[r2SCAN] MoRu2Zn in P4/mmm: enthalpy of formation = -0.07 eV atom⁻¹
[r2SCAN+rVV10] K4Ce3InSe8 in R-3m: enthalpy of formation = -1.75 eV atom⁻¹
[r2SCAN] HfZrCTe in R3m: enthalpy of formation = -0.99 eV atom⁻¹
[r2SCAN] Ca2LaRhPt2Pb3 in Amm2: enthalpy of formation = -0.82 eV atom⁻¹
[r2SCAN+U] Na2VOF4 in C2/c: enthalpy of formation = -2.98 eV atom⁻¹
[r2SCAN] Ba2Au3Zn6 in P-62m: enthalpy of formation = -0.38 eV atom⁻¹
[r2SCAN] Sc2PtGe2 in P4/mbm: enthalpy of formation = -1.01 eV atom⁻¹
[r2SCAN] Ra2Cu2O3 in C2/m: enthalpy of formation = -1.73 eV atom⁻¹
[r2SCAN] FeCo3Ga4 in P4/mmm: enthalpy of formation = -0.14 eV atom⁻¹
[r2SCAN+rVV10] Tl3GeF7 in Cm: enthalpy of formation = -2.35 eV atom⁻¹
[r2SCAN] CaLa5Mg4 in P4/mmm: enthalpy of formation = -0.09 eV atom⁻¹
[r2SCAN] CaAgAuSi2 in I-4m2: enthalpy of formation = -0.42 eV atom⁻¹
[r2SCAN] YCo4Zn8 in I4/mmm: enthalpy of formation = -0.17 eV atom⁻¹
[r2SCAN] NiPd4Se8 in R-3m: enthalpy of formation = -0.28 eV atom⁻¹
[r2SCAN] Rb4CdF6 in R-3c: enthalpy of formation = -2.80 eV atom⁻¹
[r2SCAN] CeCoGe2 in Cmcm: enthalpy of formation = -0.63 eV atom⁻¹